Calculated properties

* BC on Si-terminated CoSi2(111): rev-vdW-DF2 minimum adsorbate–surface B–Si distance 1.93 Å, minimum adsorbate–surface B–Co distance 2.00 Å, minimum adsorbate–surface C–Si distance 1.78 Å, minimum adsorbate–surface C–Co distance 1.98 Å, d_B–C of the adsorbed species 1.49 Å
* (100) surface of HfF4, reaction Hf(CH3)2* + F* + CH4(g) → Hf(CH3)3* + HF(g) at a top Hf atom (originally bonded to 6 F), surface unit cell of 1.52 nm²: ωB97M-V//r²SCAN+rVV10 (remark: not checked against measurements) ΔE_rxn for the ligand-uptake step 3.09 eV
* non-crystalline SiO2 with 4.1 surface OH groups per square nanometer, reaction [C2H3O2]* + Ru(tmm)(CO)3 → [C2H3O2]Ru(tmm)(CO)2* + CO (Ru(tmm)(CO)3 = tricarbonyl(trimethylenemethane)ruthenium) at a full inhibitor layer of acetic acid (bound by AcOH + OH* → C2H3O2* + H2O; 3.4 per nm²), A = 1.45 nm², P = 10 Pa: transition-state theory on r²SCAN+rVV10 (remark: not checked against measurements; an unconfirmed saddle; one patch of a glass that a learned potential made; the slab has a lower form; with estimated vibrations) log10 of the site-normalized net reaction rate in s⁻¹ at 150 °C, with competing channels neglected -16.9, log10 of the site-normalized net reaction rate in s⁻¹ at 250 °C, with competing channels neglected -14.0, log10 of the site-normalized net reaction rate in s⁻¹ at 350 °C, with competing channels neglected -12.0
* perovskite CaTiO3 with 1 Y_Ti and 1 Ta_Ti substitutions in 8 formula units, most stable configuration found, fully relaxed, P1 symmetry, pseudocubic a ≤ b ≤ c, clamped single-domain values at 0 K: DFT-LDA (remark: the same calculation in r2SCAN+rVV10 missed its lab check; the cell is polar, so this may be a frozen ferroelectric's response; r2SCAN+rVV10 overestimates undoped CaTiO3's permittivity) isotropic average of the static dielectric tensor 105, static dielectric constant along a 101, total (electronic + ionic) dielectric constant along b 154, static relative permittivity along the c axis 59.4